| Formula | Space group | Case | Method | ω at 50% κph accumulation [cm-1] | ω at 90% κph accumulation [cm-1] |
|---|---|---|---|---|---|
| Zn2GeAs4 | Pnma | at 600 K | r2SCAN | 36 | 80 |
| Ba3GdInS6 | R-3c | at 300 K | r2SCAN+rVV10 | 34 | 116 |
| Sr6Ni5O15 | R32 | at 600 K | r2SCAN+U | 55 | 329 |
| AgTa3O8 | Ibam | at 600 K | r2SCAN | 127 | 704 |
| Na₃GaB₄O₉ | P2₁/m | 300 K | r2SCAN | 58 | 129 |
| CaLaMgAl2Si3O12(OH) | P21/m | at 600 K | r2SCAN | 75 | 467 |
| La₆MgGe₂S₁₄ | P3 | 600 K | r2SCAN | 36 | 74 |
| barium ditelluride | I4/mcm | 300 K | r2SCAN+rVV10 | 39 | 80 |